Computed values

Formula  System  Functional  Remark  Result
gaseous Zn4(OCH2tBu)4(Et)4  from the crystal with space group P42/n, 2 formula units per primitive cell  rev-vdW-DF2  -  dipole moment 0.00 D; lowest harmonic wavenumber 21 cm-1; mean Zn-C bond length 1.968 Å; mean Zn-O bond length 2.102 Å
hydroxylated α-Al₂O₃(0001) (15.3 bridging OH/nm²)  Si atom (in C4H12NSi; bonded to N and 2 C, and to O of the surface) of the adsorbed product of the step O-H* + SiMe2(NMe2)2 → O-SiMe2(NMe2)* + HNMe2, adsorbed at a surface density of 0.73 × 10¹⁴ per cm²  r2SCAN ΔSCF on r2SCAN+rVV10 geometries  its lab check passed, but had no case like this; the product may have lower forms  core-level Si 2p3/2 binding energy (from the vacuum level of the adsorbate-free surface, calibrated to one measured line) 105.40 eV
SiCl4 adsorbed on amorphous SiO2 with 4.1 Si-CH3 per nm²  coverage 0.69 per nm², intact  r2SCAN+rVV10  not checked against measurements; one small patch, and a learned potential made the glass; at best metastable, as a reacted form is lower in r2SCAN+rVV10  adsorption energy (negative if bound) -0.40 eV
non-crystalline InGaZnO₄ formed by cooling at 3 kelvin per picosecond  Ga atom (bonded to 5 O; 3.58 Å from the defect) at an O vacancy (charge 0; the missing O was bonded to 3 In; nearest metals In at 1.7 Å, In at 2.1 Å, In at 2.4 Å, Ga at 2.9 Å and Ga at 3.5 Å)  HSE06 on r2SCAN geometries  such values missed their lab check; a learned potential made the glass; the sign means little, as η is near 1  quadrupole coupling C_Q of ⁷¹Ga 7.6 MHz
CHCHCH₂O* + O* → CCHCH₂O* + OH* step on the (0001) surface of Co  -  rev-vdW-DF2  not checked against measurements  reaction energy (each species adsorbed separately) 0.02 eV
Si₄₀O₄₀N₁₈C₁₀H₁₄ model of amorphous SiOCN with 11 at.% hydrogen  one triplet O2 molecule, at one cell's bottleneck, in a ring of 11 Si, 1 C, 3 N and 7 O atoms, centred 2.2 Å from the nearest atom of the undisturbed glass, closest contact O to H 2.36 Å, at the transition state  r2SCAN+rVV10  the glass is a bond-switching model; the search can miss sites where the gas takes an electron or reacts  harmonic wavenumber of the guest with the glass held still (highest mode) 1620 cm-1; harmonic wavenumber of the guest with the glass held still (2nd highest mode) 170 cm-1; harmonic wavenumber of the guest with the glass held still (3rd highest mode) 150 cm-1; harmonic wavenumber of the guest with the glass held still (4th highest mode) 140 cm-1; harmonic wavenumber of the guest with the glass held still (5th highest mode) 120 cm-1
Mg-substituted wurtzite ZnO (50% cation-site substitution)  (0001) film, +2% biaxial strain, one Zn₂₄Mg₂₄O₄₈ SQS  HSE06 on r2SCAN+rVV10 geometries  this method missed its lab check  calculated band gap (counting any defect levels) 3.63 eV
Si(111) with a monolayer of hydrogen (one H bound to each top Si)  reaction Si-H* + AlMe2(OiPr) → Si-AlMe(OiPr)* + CH4 (ligand exchange on a hydrogen-ended surface), periodic cell with a 1.15 nm² cross section  transition-state theory on HSE06-D3(BJ)//r2SCAN+rVV10 with a ωB97M-V cluster correction  not checked against measurements  log10 of the rate constant of crossing the barrier in s⁻¹ (from the adsorbed state, 100 °C) -8.5; log10 of the rate constant of crossing the barrier in s⁻¹ (from the adsorbed state, 200 °C) -4.3; log10 of the rate constant of crossing the barrier in s⁻¹ (from the adsorbed state, 300 °C) -1.5; log10 of the rate constant of crossing the barrier in s⁻¹ (from the adsorbed state, 400 °C) 0.4
substitutional Al on the W site in amorphous W₂C  averaged over the different sites  DFT (r2SCAN)  not checked against measurements; a learned potential made the glass; only 1 site gave a value; sites were chosen for an easy hop of the host's atom  binding energy to a neighbouring W vacancy (positive if they attract) -0.77 eV; barrier to hop into a neighbouring W vacancy 0.55 eV; activation energy of the vacancy hop relative to W's own (barrier difference less binding) 0.30 eV
bare W(110)  Mo(CO)6 adsorbed on a full inhibitor layer of isopropanol (bound by iPrOH → C3H7O* + ½ H2; 4.0 per nm²), 1.48 nm² cell, gas at 10 Pa  transition-state theory on rev-vdW-DF2//r2SCAN+rVV10  not checked against measurements; it binds more strongly between the inhibitors; with estimated vibrations  log10 of the equilibrium fractional coverage by the intact molecule, ignoring reactions (250 °C) -10.2
interstitial O in amorphous In-Ga-Zn oxide (In:Ga:Zn = 1:2:1)  charge 0, as a peroxide ion, with O bonded to Ga at 1.97 Å, Zn at 2.06 Å, and O bonded to In at 2.15 Å, In at 2.16 Å  DFT (r2SCAN)  a learned potential made the glass  O-O bond length 1.469 Å; highest harmonic wavenumber of the defect's atoms, with the host held 907 cm-1; mean Bader charge of that O -0.69 e
one Zn atom filling a single Pt vacancy 4.0 Å beneath the Si-terminated (011) facet of PtSi  cell edges b₀ < a₀ < c₀  rev-vdW-DF2  -  height of Zn above the clean surface's top atoms -3.79 Å; displacement of Zn from the lattice site 0.24 Å; distance from Zn to the nearest Si 2.50 Å; distance from Zn to the nearest Pt 2.70 Å; Bader charge of Zn 0.35 e; largest displacement of a host atom 0.13 Å
cleavage of H from the cyclic adsorbate cyclo[C(C(CH)(CH₂))CCHC(CH₃)CHCH]*, leaving cyclo[C(C(CH)(CH₂))CCHC(CH₂)CHCH]* and H*, on Ru(101̄5)  -  r2SCAN+rVV10//rev-vdW-DF2  not checked against measurements  reaction energy (each species adsorbed separately) -0.52 eV
Si₂₈B₂₄N₅₄C₈H₁₀ model of amorphous SiBCN with 8 at.% hydrogen  reaction B-N + H2O → B-OH + H-N of one molecule with one B-N bond, bond selected as typical, B–N distance 1.43 Å, first shell of 3 N for the attacked B and 3 B for the leaving N, B–N–B angles involving the bond 111°, 123°  rev-vdW-DF2 on r2SCAN+rVV10 geometries  barely checked against measurements; the glass is a bond-switching model; this glass's gap and easiest reactions may be those of defects; probably about 0.2 eV too low, to judge by coupled cluster on molecules; the attacked bond doesn't fully break  transition-state energy (relative to the free gas and the empty glass) 0.95 eV; activation barrier (from the molecule's lowest state beside the bond) 1.61 eV
aqueous cleavage of the Si-O bond of Si(OH)-O at a corner of the cage Si4O6, whose other corners bear H (a cluster model of SiO2) by water  associative mechanism, in pure water, 3 extra water molecules treated explicitly  LC-ωPBE-D3(BJ)/SMD//B3LYP-D4  this method missed its lab check  Gibbs energy barrier at 25 °C (largest rise from the reactants or any minimum reached first) 61.4 kJ/mol; log10 of the Eyring rate per bond in s⁻¹ (25 °C, in pure water) 2.0
an intermediate of the gas-phase reaction Zr(N(CH3)2)4 + cyclo[OSiH2OSiH2] → Zr(OSiH2OSiH2N(CH3)2)(N(CH3)2)3  singlet, with both the old and the new bonds; second reactant: a molecular model of a siloxane ring of two Si; surface modeled: silica  ωB97X-D3(BJ)  -  Si-N distance (bond that the reaction forms) 1.92 Å; Si-N Mayer bond order (bond that the reaction forms) 0.67